Relaxed structures from a DFT study of gaseous BMe2(OPh); name: dimethyl(phenoxy)borane

They can include metastable forms and fragments. An ion may have rearranged or come apart. Learned potentials proposed many of the starting structures.

The neutral form of BMe2(OPh) (1 B, 8 C, 11 H and 1 O atoms, singlet), relaxed in ωB97X-D3(BJ):
21
pbc="F F F"
B 0.649 0.217 1.714
C 0.949 0.846 3.124
H 0.559 0.186 3.919
H 0.519 1.849 3.26
H 2.039 0.901 3.296
C 1.186 -1.195 1.258
H 1.819 -1.093 0.359
H 0.355 -1.856 0.956
H 1.772 -1.705 2.036
C -1.642 -0.181 -0.595
C -1.997 -0.585 -1.882
C -1.186 -0.265 -2.973
C -0.015 0.468 -2.77
C 0.351 0.875 -1.486
C -0.464 0.544 -0.403
O -0.125 0.973 0.863
H -2.268 -0.419 0.268
H -2.918 -1.155 -2.033
H -1.468 -0.583 -3.98
H 0.623 0.727 -3.62
H 1.262 1.452 -1.311

The cation of BMe2(OPh) (1 B, 8 C, 11 H and 1 O atoms, charge +1, doublet), relaxed in ωB97X-D3(BJ):
21
pbc="F F F"
B 0.591 0.298 1.788
C 1.903 -0.127 2.494
H 1.79 -0.235 3.582
H 2.723 0.577 2.28
H 2.232 -1.103 2.09
C -0.836 0.413 2.391
H -1.648 0.617 1.677
H -0.817 1.236 3.128
H -1.077 -0.488 2.98
C -0.607 -0.92 -0.724
C -1.186 -1.29 -1.91
C -1.008 -0.491 -3.072
C -0.232 0.694 -3.038
C 0.36 1.087 -1.864
C 0.176 0.288 -0.677
O 0.761 0.687 0.401
H -0.723 -1.52 0.182
H -1.786 -2.201 -1.969
H -1.477 -0.801 -4.011
H -0.109 1.289 -3.946
H 0.969 1.99 -1.784

The neutral form of BMe(OPh) (1 B, 7 C, 8 H and 1 O atoms, doublet), relaxed in ωB97X-D3(BJ):
17
pbc="F F F"
B -0.128 1.954 -1.038
C -0.873 3.195 -1.636
H -0.77 3.195 -2.734
H -1.947 3.201 -1.382
H -0.414 4.134 -1.286
C 0.845 -0.838 -0.538
C 1.387 -1.997 0.021
C 0.906 -2.49 1.236
C -0.126 -1.817 1.894
C -0.672 -0.655 1.348
C -0.177 -0.173 0.137
O -0.771 0.966 -0.386
H 1.208 -0.444 -1.49
H 2.192 -2.52 -0.503
H 1.332 -3.4 1.666
H -0.51 -2.198 2.845
H -1.48 -0.114 1.846

The cation of BMe(OPh) (1 B, 7 C, 8 H and 1 O atoms, charge +1, singlet), relaxed in ωB97X-D3(BJ):
17
pbc="F F F"
B -0.76 2.014 -1.009
C -1.248 3.297 -1.633
H -1.248 3.205 -2.732
H -2.274 3.512 -1.292
H -0.59 4.132 -1.342
C 1.261 -0.795 -0.382
C 1.693 -1.976 0.225
C 0.96 -2.541 1.271
C -0.215 -1.935 1.726
C -0.672 -0.754 1.139
C 0.092 -0.235 0.106
O -0.362 0.974 -0.505
H 1.815 -0.333 -1.201
H 2.61 -2.455 -0.127
H 1.307 -3.466 1.738
H -0.784 -2.382 2.544
H -1.586 -0.261 1.475

The anion of BMe(OPh) (1 B, 7 C, 8 H and 1 O atoms, charge -1, singlet), relaxed in ωB97X-D3(BJ):
17
pbc="F F F"
B -1.818 1.494 0.012
C -1.954 3.019 -0.498
H -2.965 3.439 -0.39
H -1.255 3.648 0.094
H -1.642 3.103 -1.561
C 1.225 -0.431 -0.842
C 1.903 -1.623 -0.581
C 1.498 -2.455 0.468
C 0.4 -2.069 1.248
C -0.283 -0.88 0.997
C 0.124 -0.044 -0.058
O -0.463 1.137 -0.345
H 1.53 0.228 -1.66
H 2.757 -1.905 -1.206
H 2.028 -3.389 0.675
H 0.069 -2.709 2.073
H -1.153 -0.563 1.576
